DFT results

Within DFT (r2SCAN), a (001)-oriented surface of HfAu4Zn (C2/m) (Au-terminated, with Au and Hf beneath) is found to have a WF of 4.53 eV.

Within r2SCAN with HSE06 band edges, a missing O atom (V_O) in SrSnTeO6 (P312) (remark: further charges may be stable) is found to have a zero-phonon line energy E_ZPL for capture of a hole by the defect with charge 0 of 2.35 eV, a lattice relaxation energy for hole capture by the 0 charge state of 1.22 eV, an average phonon energy ⟨ħω⟩ for hole trapping at a defect of charge 0 of 48 meV, a HR factor S, lower limit (h⁺ capture, charge state 0) of 25.4, a classical hole capture barrier (q = 0) of 0.26 eV and an emission peak energy for radiative hole capture in charge state 0 of 1.13 eV.